Calculated properties

| formula | symmetry | case | method | electron effective mass [m₀] |
|---|---|---|---|---|
| K4Ag3AuZr2S8 | C2 | - | r²SCAN | 0.40 |
| HfZr2S3Se3 | R3 | - | r²SCAN+D3(BJ) | 0.61 |
| C11H12FIN4O3 | P1 | at 0.5 GPa | r²SCAN+rVV10 | 1.74 |
| Ga3AlSe2S2 | P3m1 | - | r²SCAN | 0.53 |